At the r2SCAN level, an O atom (bonded to 4 Zn; 3.32 Å from the defect) at an O vacancy holding one H (charge -1; as H on metal; the missing O was bonded to 3 In and 1 Zn; nearest metals Zn at 1.8 Å, In at 1.9 Å, Zn at 2.0 Å, In at 2.8 Å and In at 3.7 Å) in amorphous indium-zinc oxide (1:3 In:Zn) (remark: such values missed their lab check; a learned potential made the glass; it may ionize in a larger cell; metals trap two of the electrons, and in HSE06 such forms are almost never as stable as charge +1; includes a lasting rearrangement of the glass) shows a ¹⁷O C_Q of 1.85 MHz and an EFG asymmetry parameter η of 0.80.
At the LAK on r2SCAN geometries level, an O atom (bonded to 4 Zn at 1.93 to 2.00 Å) in amorphous Ga-Zn oxide (Ga:Zn = 1:5) (defect-free, quenched sample 5) (remark: such values missed their lab check; a learned potential made the glass) shows a ¹⁷O C_Q of -1.74 MHz.
According to LAK on r2SCAN geometries, an O atom (bonded to 3 In; 3.32 Å from the defect) at an O vacancy holding two H (charge +2; as one H on metal and a hydroxyl; the missing O was bonded to 2 In and 1 Zn; nearest metals Zn at 1.8 Å, In at 2.2 Å, In at 2.5 Å, In at 3.4 Å and In at 3.4 Å) in amorphous indium-zinc oxide (5:1 In:Zn) (remark: such values missed their lab check; a learned potential made the glass; the sign means little, as η is near 1) has a ¹⁷O C_Q of -3.81 MHz.
At the LAK on r2SCAN geometries level, an O atom (neighbours Zn at 1.88 Å (which has 4 O), Zn at 1.91 Å (4 O), Zn at 1.93 Å (4 O); 2.98 Å from the defect) at an O vacancy (charge 0; the missing O was bonded to 2 In, 1 Ga and 1 Zn; nearest metals In at 2.3 Å, In at 2.4 Å, Zn at 2.5 Å, Ga at 3.0 Å and Zn at 3.2 Å) in a-In–Ga–Zn–O with cation ratio In:Ga:Zn = 2:1:3 (remark: such values missed their lab check; a learned potential made the glass) shows a ¹⁷O C_Q of 5.28 MHz and an EFG asymmetry parameter η of 0.27.
At the r2SCAN level, an O atom (bonded to 4 Zn; 3.60 Å from the defect) at interstitial H (charge +1; as a hydroxyl; nearest metals Zn at 2.4 Å, Zn at 2.4 Å, Zn at 2.5 Å, Zn at 2.6 Å and In at 2.8 Å) in amorphous indium-zinc oxide (1:2 In:Zn) (remark: such values missed their lab check; a learned potential made the glass) shows a ¹⁷O C_Q of 2.14 MHz and an EFG asymmetry parameter η of 0.83.
According to LAK on r2SCAN geometries, an O atom (bonded to 4 In at 2.16 to 2.23 Å) in amorphous In-Ga oxide (In:Ga = 2:1) (defect-free, quenched sample 8) (remark: such values missed their lab check; a learned potential made the glass) has a ¹⁷O C_Q of -3.53 MHz.
At the LAK on r2SCAN geometries level, an O atom (bonded to 4 In at 2.09 to 2.25 Å) in a-In–Ga–Zn–O with cation ratio In:Ga:Zn = 10:1:1 (quenched structure 7, no defects) (remark: such values missed their lab check; a learned potential made the glass) shows a ¹⁷O C_Q of -3.61 MHz.
At the LAK on r2SCAN geometries level, an O atom (bonded to 4 Ga at 1.83 to 2.34 Å) in amorphous Ga-Zn oxide (Ga:Zn = 5:1) (defect-free, quenched sample 8) (remark: such values missed their lab check; a learned potential made the glass) shows a ¹⁷O C_Q of -3.53 MHz.
At the LAK on r2SCAN geometries level, an O atom (bonded to 1 In and 2 Ga; 2.59 Å from the defect) at an O vacancy holding one H (charge +1; as H on metal; the missing O was bonded to 4 Ga; nearest metals Ga at 1.9 Å, Ga at 2.2 Å, Ga at 2.3 Å, Ga at 2.5 Å and Ga at 3.3 Å) in amorphous indium-gallium oxide (1:5 In:Ga) (remark: such values missed their lab check; a learned potential made the glass) shows a ¹⁷O C_Q of 5.70 MHz.
According to r2SCAN with semicore states, an O atom (bonded to 4 Zn at 1.91 to 1.98 Å) in a-In–Ga–Zn–O with cation ratio In:Ga:Zn = 1:1:4 (quenched structure 6, no defects) (remark: such values missed their lab check; a learned potential made the glass) has a ¹⁷O C_Q of -3.02 MHz.
At the LAK on r2SCAN geometries level, an O atom (bonded to 2 Ga and 1 Zn; 3.70 Å from the defect) at an O vacancy holding one H (charge -1; as H on metal; the missing O was bonded to 2 Ga and 1 Zn; nearest metals Ga at 1.7 Å, Ga at 2.0 Å, Zn at 2.2 Å, Ga at 3.6 Å and Ga at 3.6 Å) in amorphous gallium-zinc oxide (1:1 Ga:Zn) (remark: such values missed their lab check; a learned potential made the glass; metals trap two of the electrons) shows a ¹⁷O C_Q of 5.38 MHz.
At the LAK on r2SCAN geometries level, an O atom (bonded to 2 Ga and 3 Zn; to 2 Ga and 2 Zn without the defect; 3.16 Å from the defect) at an O vacancy with one H 2.7 Å away (charge -1; as H on metal; the missing O was bonded to 1 In and 3 Zn; the metals nearest to the vacant site are In at 1.4 Å, Zn at 2.2 Å, Zn at 2.4 Å, Zn at 3.0 Å and In at 3.2 Å) in glassy InGaZnO4 (remark: such values missed their lab check; a learned potential made the glass; metals trap two of the electrons, and in HSE06 such forms are almost never as stable as charge +1; includes a lasting rearrangement of the glass) shows a ¹⁷O C_Q of -1.99 MHz.
According to r2SCAN, an O atom (bonded to 1 In and 2 Ga; 3.06 Å from the defect) at an O vacancy (charge 0; the missing O was bonded to 2 Ga and 1 Zn; nearest metals Ga at 1.5 Å, Zn at 1.8 Å, In at 2.5 Å, Ga at 3.0 Å and Zn at 3.2 Å) in amorphous In-Ga-Zn oxide (In:Ga:Zn = 2:3:1) (remark: such values missed their lab check; a learned potential made the glass) has a ¹⁷O C_Q of 6.06 MHz and an EFG asymmetry parameter η of 0.47.
According to HSE06 on r2SCAN geometries, an O atom (bonded to 1 In and 2 Ga; to 2 In and 2 Ga without the defect; 2.87 Å from the defect) at an O vacancy with one H 6.8 Å away (charge +1; as H on metal; the missing O was bonded to 2 In, 1 Ga and 1 Zn; the metals nearest to the vacant site are Zn at 1.9 Å, In at 1.9 Å, Ga at 2.3 Å, In at 2.5 Å and In at 3.4 Å) in a-In–Ga–Zn–O with cation ratio In:Ga:Zn = 3:2:1 (remark: such values missed their lab check; a learned potential made the glass; includes a lasting rearrangement of the glass) has a ¹⁷O C_Q of 4.83 MHz.
According to HSE06 on r2SCAN geometries, an O atom (bonded to 3 In; 3.75 Å from the defect) at an O vacancy (charge +2; the missing O was bonded to 3 In; nearest metals In at 2.2 Å, In at 2.4 Å, In at 2.6 Å, In at 3.0 Å and In at 3.4 Å) in glassy In2O3 (remark: such values missed their lab check; a learned potential made the glass) has a ¹⁷O C_Q of 3.63 MHz.
At the LAK on r2SCAN geometries level, an O atom (bonded to 3 In and 1 Ga at 1.97 to 2.27 Å) in a-In–Ga–Zn–O with cation ratio In:Ga:Zn = 1:2:1 (quenched structure 8, no defects) (remark: such values missed their lab check; a learned potential made the glass) shows a ¹⁷O C_Q of -2.20 MHz.
According to HSE06 on r2SCAN geometries, an O atom (bonded to 1 In and 2 Ga; 2.64 Å from the defect) at an O vacancy (charge +2; the missing O was bonded to 1 In and 2 Ga; nearest metals Ga at 1.7 Å, Ga at 2.0 Å, In at 2.5 Å, Ga at 3.0 Å and Ga at 3.0 Å) in amorphous indium-gallium oxide (1:2 In:Ga) (remark: such values missed their lab check; a learned potential made the glass) has a ¹⁷O C_Q of 5.81 MHz.
According to HSE06 on r2SCAN geometries, an O atom (bonded to 4 In; 3.00 Å from the defect) at an O vacancy holding one H (charge +1; as H on metal; the missing O was bonded to 3 In and 1 Zn; nearest metals In at 1.9 Å, In at 2.3 Å, In at 2.3 Å, Zn at 2.7 Å and In at 3.3 Å) in amorphous indium-zinc oxide (2:1 In:Zn) (remark: such values missed their lab check; a learned potential made the glass) has a ¹⁷O C_Q of 2.58 MHz.
According to LAK on r2SCAN geometries, an O atom (bonded to 2 In and 1 Ga at 1.82 to 2.09 Å) in amorphous indium-gallium oxide (1:1 In:Ga) (quenched structure 8, no defects) (remark: such values missed their lab check; a learned potential made the glass) has a ¹⁷O C_Q of 4.57 MHz.
At the r2SCAN level, an O atom (bonded to 4 Zn; 3.65 Å from the defect) at interstitial H (charge -1; as H on metal; nearest metals Zn at 1.7 Å, Zn at 1.7 Å, Zn at 1.7 Å, Zn at 3.3 Å and Zn at 3.4 Å) in amorphous In-Zn oxide (In:Zn = 1:5) (remark: such values missed their lab check; a learned potential made the glass; usually not the lowest form at this charge) shows a ¹⁷O C_Q of 3.37 MHz and an EFG asymmetry parameter η of 0.65.
At the HSE06 on r2SCAN geometries level, an O atom (bonded to 1 In and 2 Ga; 2.96 Å from the defect) at interstitial H (charge -1; as a hydroxyl; nearest metals Ga at 2.5 Å, In at 2.7 Å, In at 2.8 Å, In at 3.2 Å and Ga at 3.2 Å) in a-In–Ga–Zn–O with cation ratio In:Ga:Zn = 1:4:1 (remark: such values missed their lab check; a learned potential made the glass; metals trap two of the electrons, and in HSE06 such forms are almost never as stable as charge +1) shows a ¹⁷O C_Q of 5.73 MHz.
At the LAK on r2SCAN geometries level, an O atom (bonded to 2 Ga and 1 Zn at 1.82 to 2.00 Å) in amorphous gallium-zinc oxide (2:1 Ga:Zn) (quenched structure 6, no defects) (remark: such values missed their lab check; a learned potential made the glass) shows a ¹⁷O C_Q of 5.06 MHz.
At the LAK on r2SCAN geometries level, an O atom (bonded to 2 In, 1 Ga and 1 Zn; 3.47 Å from the defect) at an O vacancy (charge 0; the missing O was bonded to 2 In and 1 Ga; nearest metals In at 1.6 Å, Ga at 1.7 Å, In at 2.4 Å, Zn at 3.3 Å and In at 3.6 Å) in a-In–Ga–Zn–O with cation ratio In:Ga:Zn = 5:1:6 (remark: such values missed their lab check; a learned potential made the glass; it may ionize in a larger cell) shows a ¹⁷O C_Q of 1.73 MHz.
At the LAK on r2SCAN geometries level, an O atom (bonded to 3 In and 1 Ga; 2.71 Å from the defect) at an O vacancy (charge +2; the missing O was bonded to 3 In and 1 Zn; nearest metals In at 2.2 Å, In at 2.4 Å, In at 2.4 Å, Zn at 2.9 Å and Ga at 3.5 Å) in a-In–Ga–Zn–O with cation ratio In:Ga:Zn = 2:1:1 (remark: such values missed their lab check; a learned potential made the glass; includes a lasting rearrangement of the glass) shows a ¹⁷O C_Q of 1.94 MHz.